DFT results

## CsF2K (P4/mmm)
LDA results
remark: doubtful: it includes the strain energy of another functional's geometry
alloy formation enthalpy from the Fm-3m parent compounds CsF and KF: 62.58 meV per atom